Calculated properties

Re<sub>3</sub>TaZr<sub>2</sub> [No. 166] was studied in r2SCAN meta-GGA, where its shear modulus equals 76 GPa and its Young's modulus equals 205 GPa.

NaLi2VO4 [I-42m] was studied in r2SCAN+U, where its shear modulus equals 27 GPa and its Young's modulus equals 69 GPa.

Be<sub>3</sub>SrO<sub>4</sub> [No. 182] was studied in r2SCAN meta-GGA, where its shear modulus equals 80 GPa and its Young's modulus equals 204 GPa.

MnTiSb [No. 62] was studied in r2SCAN meta-GGA, where its shear modulus equals 35 GPa and its Young's modulus equals 90 GPa.